1. Mg2CdZnTeSe3 (space group Pmm2): r2SCAN meta-GGA volume 28 Å³ per atom
2. Al4CN2O (space group I-42m): r2SCAN meta-GGA (remark: doubtful) lattice thermal conductivity along the c axis at 300 K 87.12 W/(m K)
3. Sr4ZnO5 (space group I4/mmm): PBEsol+D3(BJ) mean electron mass 0.42 electron masses
4. MgHfF6 (space group R-3), on the lattice of MgTiF6: revPBE0+SOC (remark: without LO-TO splitting) top optical phonon 659 cm⁻¹
5. CaMgAu2Al (space group I-4m2): DFT (PBEsol) resistivity times mean free path, ρλ (in the basal plane) 9.926 10⁻¹⁶ Ω m², resistivity times mean free path, ρλ (along c) 14.07 10⁻¹⁶ Ω m², Poisson's ratio (Hill average) 0.390
6. L12 PtNi3 (space group Pm-3m), -1% biaxial strain in the (110) plane: HSE06 hybrid DFT (remark: doubtful: the cell isn't fully relaxed) net moment 0.8 μB per atom [measured: unstrained PtNi3 (Cu3Au type (L1_2), ordered, Pm-3m): saturation moment per atom = 0.38 μB (annealed, ordered; extrapolated to 0 K)]
7. Ti2PSe2 (space group C2/m): r2SCAN+D3(BJ) volume 19 Å³ per atom
8. LaIr2B2N (space group I4/mmm): SevenNet-0 (machine-learned potential) elastic constant C44 41.89 GPa, Poisson's ratio (Hill average) 0.409, longitudinal speed of sound in a polycrystal 5.122 km/s, transverse speed of sound in a polycrystal 2.010 km/s, elastic Debye temperature 287.4 K